Calculated properties

According to DFT (PBE), antifluorite Mg2Ge (Fm-3m) has a volume per atom of 22.0 Å3/atom.